DFT results

With ωB97M-V without VV10//ωB97X-D3(BJ), we obtain for gaseous HCl (name: hydrogen chloride) a μ_tot of 1.09 D. With PBE0-D3(BJ), we obtain for gaseous BMe2(OCH2CF3) a molecular dipole of 2.19 D, an E_HOMO of -8.58 eV, a theoretical HOMO-LUMO energy gap of 8.31 eV, a zero point energy of 331.3 kJ/mol, a standard-state entropy at 298 K of 418 J/(mol K) and a harmonic wavenumber of the most intense infrared absorption of 1387 cm⁻¹.